Calculated properties

| Formula | Symmetry | System | Method | Remark | Formation enthalpy [eV] |
|---|---|---|---|---|---|
| Ta2Mo5 | R-3m | neutral molybdenum monovacancy (next to 2 Mo and 6 Ta), 28-atom simulation cell, Ta-rich chemical potentials | r2SCAN meta-GGA | - | 3.60 |
| CrGa3 | P4_2/mnm | neutral gallium monovacancy (2-fold site), 32-atom simulation cell, Ga-rich chemical potentials | SCAN+rVV10 | doubtful: it includes the strain energy of another functional's geometry | 2.20 |
| TiNiC | P-62m | neutral carbon monovacancy (next to 3 Ni and 6 Ti), 27-atom supercell, elemental reference states | DFT (PBEsol) | - | 2.52 |
| NiBi2PtO6 | R3 | neutral oxygen monovacancy (3-fold site), 30-atom supercell, elemental reference states | r2SCAN+rVV10 | doubtful: it includes the strain energy of another functional's geometry | 2.84 |
| SnSi2 | P2/m | neutral silicon monovacancy (site 4 of 4), 24-atom simulation cell, Si-rich chemical potentials | HSE06 hybrid DFT | doubtful: it includes the strain energy of another functional's geometry | 1.99 |
| Ba2Sr2Cu | P4/mmm | neutral strontium interstitial, 30-atom supercell, elemental reference states | WC | doubtful: the cell, or its vacuum, may be too small for this result | -2.19 |
| Bi2Sb2Se3Te3 | C2/m | neutral F interstitial, 30-atom cell, from the pure elements | rMS-RPBEl | doubtful: it includes the strain energy of another functional's geometry | -1.38 |
| HgZn3S3Te | Cm | neutral mercury monovacancy, 32-atom supercell, elemental reference states | DFT-LDA | doubtful: it includes the strain energy of another functional's geometry | 0.76 |
| NaInSb | P1 | neutral indium monovacancy (9-fold site), 36-atom supercell, elemental reference states | SCAN+rVV10 | doubtful: it includes the strain energy of another functional's geometry | 1.31 |
| In6NP2As3 | P1 | neutral phosphorus monovacancy (site 1 of 2), 24-atom supercell, elemental reference states | DFT (PBEsol) | - | 1.58 |
| Ag2MnSbSe4 | Pmn2_1 | neutral antimony monovacancy, 32-atom supercell, elemental reference states | PET-OMat-S (machine-learned potential) | - | 1.55 |
| AgAuSn | F-43m | neutral gold monovacancy, 24-atom supercell, elemental reference states | MS-B86bl | - | 0.93 |
| ScPtZn | Cmcm | neutral zinc interstitial, 36-atom supercell, elemental reference states | MACE-MPA-0 (machine-learned potential) | - | 1.13 |
| TaW2Mo | Pmmm | neutral W vacancy (next to 4 Ta and 4 W), 32-atom cell, from the pure elements | LAK | doubtful: it includes the strain energy of another functional's geometry | 3.76 |
| PdZrWSe6 | - | neutral selenium monovacancy (site 2 of 6) in a sheet, 27-atom supercell, elemental reference states | DFT-LDA | doubtful: it includes the strain energy of another functional's geometry | 1.87 |
| Mn4SnO8 | C2/m | neutral oxygen monovacancy (site 1 of 3), 26-atom supercell, elemental reference states | TM | not the ground state; doubtful: it includes the strain energy of another functional's geometry | 3.57 |
| Co4B3 | C2/c | neutral boron monovacancy (10-fold site), 42-atom simulation cell, B-rich chemical potentials | r2SCAN+rVV10 | doubtful: it includes the strain energy of another functional's geometry | 1.10 |
| K2H2MnOF5 | P21/m | neutral Mn interstitial, 44-atom cell, from the pure elements | DFT (PBEsol) | not the ground state; doubtful | 1.08 |
| RhSi2 | Cmce | neutral silicon interstitial, 48-atom simulation cell, Si-rich chemical potentials | r2SCAN meta-GGA | doubtful | 2.11 |
| Cd2Zn5S6Se | R3m | neutral sulfur monovacancy (site 5 of 6), 42-atom supercell, elemental reference states | DFT-LDA | doubtful: it includes the strain energy of another functional's geometry | 3.84 |
| FeIr2Rh | Pmm2 | neutral rhodium monovacancy, 32-atom supercell, elemental reference states | DFT (PBEsol) | not the ground state | 2.33 |
| Mg3Cd2HgTe6 | Cm | neutral mercury-on-tellurium antisite (site 5 of 6), 36-atom supercell, elemental reference states | AM05 | doubtful: it includes the strain energy of another functional's geometry | 2.14 |
| C14 Laves phase ScTc2 | P6_3/mmc | neutral scandium monovacancy, 36-atom simulation cell, Sc-rich chemical potentials | vdW-DF3-opt1 | doubtful: it includes the strain energy of another functional's geometry | 4.46 |
| NbVMo2 | Fm-3m | neutral molybdenum-on-niobium antisite, 32-atom supercell, elemental reference states | DFT (PBEsol) | - | -0.05 |